Calculated properties

1. LaAlB₂O₆ (No. 148), temperature: 300: Boltzmann equation in PET-MAD, on a structure that the potential relaxed and DFT didn't off-diagonal fraction κ_OD/κ_L at room temperature (phonon Boltzmann transport, MLFF) 18.00 %, relative contribution of four-phonon processes to the scattering of heat-carrying modes at room temperature, from the Boltzmann transport equation with a machine-learned potential 12.0 %, mean free path above which phonons carry half of the heat at room temperature (Boltzmann transport, machine-learned potential) 2.9 nm, lattice thermal conductivity along the a axis at room temperature from the Boltzmann transport equation with a machine learning interatomic potential 3.27 W/m-K, b-axis lattice thermal conductivity at room temperature (machine-learned interatomic potential, phonon BTE) 3.27 W/m-K, c-axis phonon thermal conductivity κ_ph at room temperature (Boltzmann transport equation, MLFF) 2.05 W/m-K
2. YWB₄ (No. 55), temperature: 300: Boltzmann equation in PET-OMat, on a structure that the potential relaxed and DFT didn't off-diagonal fraction κ_OD/κ_L at room temperature (phonon Boltzmann transport, MLFF) 0.63 %, relative contribution of four-phonon processes to the scattering of heat-carrying modes at room temperature, from the Boltzmann transport equation with a machine-learned potential 2.4 %, mean free path above which phonons carry half of the heat at room temperature (Boltzmann transport, machine-learned potential) 174.2 nm, lattice thermal conductivity along the a axis at room temperature from the Boltzmann transport equation with a machine learning interatomic potential 32.87 W/m-K, b-axis lattice thermal conductivity at room temperature (machine-learned interatomic potential, phonon BTE) 32.60 W/m-K, c-axis phonon thermal conductivity κ_ph at room temperature (Boltzmann transport equation, MLFF) 42.95 W/m-K
3. KBa3Ce3PaAs8 (R-3m), temperature: 300: Boltzmann equation in PET-OMat, on a structure that the potential relaxed and DFT didn't off-diagonal fraction κ_OD/κ_L at room temperature (phonon Boltzmann transport, MLFF) 4.71 %, relative contribution of four-phonon processes to the scattering of heat-carrying modes at room temperature, from the Boltzmann transport equation with a machine-learned potential 7.0 %, mean free path above which phonons carry half of the heat at room temperature (Boltzmann transport, machine-learned potential) 33.6 nm, lattice thermal conductivity along the a axis at room temperature from the Boltzmann transport equation with a machine learning interatomic potential 3.15 W/m-K, b-axis lattice thermal conductivity at room temperature (machine-learned interatomic potential, phonon BTE) 3.15 W/m-K, c-axis phonon thermal conductivity κ_ph at room temperature (Boltzmann transport equation, MLFF) 4.13 W/m-K
4. BaBiCuTe₃ (No. 62), temperature: 300: Boltzmann equation in PET-MAD, on a structure that the potential relaxed and DFT didn't off-diagonal fraction κ_OD/κ_L at room temperature (phonon Boltzmann transport, MLFF) 24.67 %, relative contribution of four-phonon processes to the scattering of heat-carrying modes at room temperature, from the Boltzmann transport equation with a machine-learned potential 10.4 %, mean free path above which phonons carry half of the heat at room temperature (Boltzmann transport, machine-learned potential) 9.5 nm, lattice thermal conductivity along the a axis at room temperature from the Boltzmann transport equation with a machine learning interatomic potential 0.65 W/m-K, b-axis lattice thermal conductivity at room temperature (machine-learned interatomic potential, phonon BTE) 1.07 W/m-K, c-axis phonon thermal conductivity κ_ph at room temperature (Boltzmann transport equation, MLFF) 0.51 W/m-K